DFT results

We ran GGA-PBEsol on a neutral Fe-on-Si antisite (Fe$_\text{Si}$) in Fe$_3$Si [P4/mmm] (32-atom host supercell, Fe-rich regime) and found that its defect formation energy is 0.11 eV.
We ran GGA-PBEsol on the (110) surface of CoSn4 [I41/acd] (8.7 Å film) and found that its surface energy σ is 0.78 J m⁻².
When a neutral Ba interstitial in Ba3In2O5Se [P4/mmm] (33-atom cell, from the pure elements) is calculated with PET-OMAD-S+D3(BJ) (machine-learned potential), the defect formation energy is 3.50 eV.
When a (110) film of MgZrZn2 (about 12 Å thick, with Hf for the outermost Mg) is calculated with HSE, the electron work function is 4.26 eV.
We ran SevenNet-l3i5 (machine-learned potential) on a neutral Ga vacancy (V$_\text{Ga}$) in GaPd$_2$LaMg [I$\bar{4}$m2] (25-atom cell, chemical potentials of the pure elements) and found that its defect formation energy is 1.31 eV.
When CdSiP2 [I-42d] is calculated with HSE, the orientationally averaged effective hole mass (harmonic average) is 0.300 m_e. As measured, it has a hole mass of 0.7 m_e (chalcopyrite).
We ran r²SCAN+rVV10 on ordered Sc$_{0.5}$Al$_{0.5}$N [P4/nmm] and found that its average volume per atom is 9.9 Å³ per atom.
When In$_2$Ir [I4/mcm] is calculated with GAM (remark: doubtful: it includes the strain energy of another functional's geometry), the formation energy from the elements is -0.03 eV/atom.
We ran SG4 on a Sc-for-Y substitution (Sc$_\text{Y}$) (15-fold site) in Y$_5$As$_3$ [P6$_3$/mcm] (1/20 substitution) and found that its average DOS within approximately ±0.4 eV of the Fermi level is 0.728 states/eV per atom.
We ran r²SCAN+rVV10 on a Zn-for-Bi substitution (Zn$_\text{Bi}$) in eulytite (Bi$_4$Si$_3$O$_{12}$) (1/8 substitution) and found that its total magnetization of the cell is 1 μB and its largest local spin magnetic moment μ$_{spin}$ is 0.053 μB.
We ran MACE-MPA-0 (machine-learned potential) on La$_5$CS$_4$ [I4/m] and found that its bulk modulus B is 74 GPa.
We ran HSE on the (11$\bar{2}$0) face of ordered CdS$_{0.2}$Se$_{0.2}$Te$_{0.6}$ [R3m] (d$_{slab}$ = 6.7 Å) and found that its computed E$_g$^dir is 2.284 eV.
When the (10$\bar{1}$0) face of AlGa$_2$Sb$_3$ [P6$_3$mc] (d$_{slab}$ = 3.7 Å) is calculated with HSE, the IP is 5.44 eV.
We ran GGA-PBEsol on a Sn-for-In substitution (Sn$_\text{In}$) (site 1 of 4) in ordered InP$_{0.875}$As$_{0.125}$ [Pmmm] (1/16 substitution) and found that its average DOS within approximately ±0.4 eV of the Fermi level is 0.472 states/eV per atom.
We ran r²SCAN on an Y-for-Sc substitution (Y$_\text{Sc}$) in Al$_2$Sc [P6$_3$/mmc] (1/12 substitution) and found that its lattice parameter along the a axis is 5.348 Å, its unit cell dimension c is 8.798 Å, its average distance from the dopant site to its 16 nearest neighbors is 3.200 Å and its relative variation of the volume per atom is 1.085 %.
We ran HSE on the (100) face of Sr$_2$RaF$_6$ [I4/mmm] (d$_{slab}$ = 8.4 Å) and found that its mean NN distance is 2.482 Å, its film thickness (nucleus to nucleus) is 6.592 Å and its minimum atomic pair distance r$_{min}$ is 2.387 Å.
When the (110) surface of TiVC [I41md] (6.4 Å film) is calculated with vdW-DF-cx (remark: doubtful: it includes the strain energy of another functional's geometry), the surface energy σ is 2.58 J m⁻².
We ran HSE03 on the (100) face of Cu$_2$PtFe [I$\bar{4}$m2] (d$_{slab}$ = 7.4 Å) and found that its electron work function is 4.44 eV.
When Rh substituting for Zn in ilmenite-type ZnSnO3 [R-3] (1 in 8) is calculated with r²SCAN (remark: doubtful: a missing or small moment may come from starting with too little spin, or none), the substitution energy E$_{sub}$ is 3.45 eV.
We ran r²SCAN on the (001) face of NiIrMo$_2$Ge$_2$ [P$\bar{4}$m2] (d$_{slab}$ = 18.9 Å) and found that its computed band gap is 0.00 eV.
We ran HSE on Ir$_4$Mg [I4/m] and found that its average DOS within approximately ±0.2 eV of the Fermi level is 0.372 states/eV per atom.
We ran GGA-PBEsol on Sn$_6$Co$_4$Y [I$\bar{4}$2m] and found that its average DOS within approximately ±0.4 eV of the Fermi level is 0.588 states/eV per atom.
We ran PET-OMat-S (machine-learned potential) on a neutral Ag interstitial in AgCr4AlS8 [F-43m] (28-atom cell, from the pure elements) (remark: not the ground state) and found that its defect formation energy is 2.08 eV.
When Mg2CrFeAl2O8 [Imm2] is calculated with rigid-ion Morse (force field) (remark: not the ground state), the Hill-averaged shear modulus G$_H$ is 64.39 GPa, the modulus of elasticity (Hill average) is 174.9 GPa, the highest Γ-point phonon frequency of the simulation cell is 886.2 cm^-1, the MgFeAlO$_4$–MgCrAlO$_4$ mixing energy (Imma endmembers as reference) is 0.630 meV/atom, the ν (Hill average) is 0.358 and the speed of sound (longitudinal, polycrystalline) is 8.386 km s⁻¹.